bare Mo(110), reaction [O]* + MoO2Cl2 → Cl* + [O]MoO2Cl* at a full inhibitor layer of acetic acid (bound by AcOH → C2H3O* + O* + ½ H2; 3.9 per nm²), 1.54 nm² cell / r2SCAN+rVV10 (remark: not checked against measurements; an unconfirmed saddle) / transition-state energy (relative to the separated reactants): -0.80 eV / activation barrier (from the adsorbed state): 1.34 eV
methylated a-SiO2 slab modeling SiOCH, bearing 2.8 Si-CH3 groups and 1.4 OH groups per nm², reaction O-H* + Ru(cymene)(chd) → O-Ru(cymene)(chd·H)* (Ru(cymene)(chd) = (1,3-cyclohexadiene)(p-cymene)ruthenium) at a full inhibitor layer of acetic acid (bound by AcOH + OH* → C2H3O2* + H2O; 0.7 per nm²), lateral cell area: 1.45 nm² / optB88-vdW//r2SCAN+rVV10 (remark: not checked against measurements; from a constrained structure, not a true saddle; one patch of a glass that a learned potential made; the slab may have a lower form) / transition-state energy (relative to the separated reactants): 0.77 eV / activation barrier (from the adsorbed state): 1.83 eV / shift of the transition-state energy by the inhibitor (inhibited less uninhibited surface, each at its best site): 1.06 eV
amorphous Si3N4 with 4.3 NH2 and 4.3 NH per nm², reaction [CH3O3S]* + Hf(NMe2)4 → NMe2* + [CH3O3S]Hf(NMe2)3 (Hf(NMe2)4 = tetrakis(dimethylamido)hafnium) at a full inhibitor layer of methanesulfonic acid (bound by MeSO3H + NH2* → CH3SO3* + NH3; 3.4 per nm²), 1.16 nm² cell / optB88-vdW//r2SCAN+rVV10 (remark: not checked against measurements; a higher saddle may lie on the way; an unconfirmed saddle; its edge-sharing tetrahedra may be unusually reactive; one patch of a glass that a learned potential made; the slab has a lower form) / transition-state energy (relative to the separated reactants): 2.65 eV / activation barrier (from the adsorbed state): 3.67 eV
bare Cu(111), reaction [C5H9O2]* + HfCp(NMe2)3 → NMe2* + [C5H9O2]Hf(C5H5)(NMe2)2* (HfCp(NMe2)3 = (cyclopentadienyl)tris(dimethylamido)hafnium) at a full inhibitor layer of pivalic acid (bound by tBuCOOH → C5H9O2* + ½ H2; 3.4 per nm²), less one molecule per cell,, 1.48 nm² cell / optB88-vdW//r2SCAN+rVV10 (remark: not checked against measurements; a lower path may exist) / transition-state energy (relative to the separated reactants): 0.45 eV / activation barrier (from the adsorbed state): 1.83 eV